Simulation summary

| Formula | Theory | Remark | Result |
|---|---|---|---|
| amorphous Pb36La14Te50 oxide | r2SCAN+rVV10 | a learned potential made the glass | mass density 6.58 g/cc |
| a-Mo70B30 | r²SCAN | a learned potential made the glass; this method failed its lab check | total thermal conductivity at 100 K 2.32 W/mK; total thermal conductivity at 150 K 3.32 W/mK; total thermal conductivity at 200 K 4.25 W/mK; total thermal conductivity at 250 K 5.16 W/mK; total thermal conductivity at 400 K 7.87 W/mK; total thermal conductivity at 500 K 9.71 W/mK |
| amorphous Zr47Cu30Ni23 | r²SCAN | a learned potential made the glass | mass density 7.511 g/cc; average number of nearest neighbors per atom 11.997; mean bond length ⟨d⟩ 2.867 angstrom; formation energy -0.172 eV atom⁻¹ |
| amorphous Zr54Ba46 oxide | r²SCAN | a learned potential made the glass | ε(0) 18.035 |
| amorphous Zr76Si24 oxynitride with 32% N | r2SCAN+rVV10 | a learned potential made the glass | Cahill–Pohl κ_min at room temperature 1.1 W/mK; high-temperature amorphous limit of thermal conductivity (Cahill–Pohl) 1.3 W/mK; longitudinal elastic wave speed 6.19 km/s; transverse sound velocity 3.27 km/s |
| non-crystalline HfO1.02N0.65 | r2SCAN+rVV10 | a learned potential made the glass; this method failed its lab check; its conductivities tend to be low | k_AF (T = 300 K) 0.832 W/mK; heat diffusivity at room temperature 0.335 mm²/s |
| non-crystalline Ga21Se79 (at.%) | r2SCAN+rVV10 | a learned potential made the glass | harmonic c_V at 100 K 0.226 J/g·K; harmonic c_V at 150 K 0.269 J/g·K; harmonic c_V at 200 K 0.290 J/g·K; harmonic c_V at 250 K 0.301 J/g·K; harmonic c_V at room temperature 0.308 J/g·K; harmonic c_V at 400 K 0.315 J/g·K |
| non-crystalline (La2O3)0.408(SiO2)0.592 | r2SCAN+rVV10 | a learned potential made the glass | clamped-ion relative permittivity 3.45; static permittivity ε_s 16.2 |